Simulation summary

MnRuIrGe (F-43m), (110) surface, 4.2 Å film
functional: DFT (PBEsol)
DOS near EF (about ±0.2 eV): 1.143 states/eV per atom
largest on-site spin moment: 3.335 μ_B

monoclinic Zr2NiGe2 (C2/m), (010) surface, 7.9 Å film
functional: DFT (PBEsol)
DOS near EF (about ±0.2 eV): 0.795 states/eV per atom

La2Pd6Al (R-3m), (0001) surface, 5.8 Å film
functional: DFT (r2SCAN)
DOS near EF (about ±0.2 eV): 0.430 states/eV per atom

triclinic Hf2Zr2C3 (P-1)
functional: MS-B86bl
DOS near EF (about ±0.2 eV): 0.327 states/eV per atom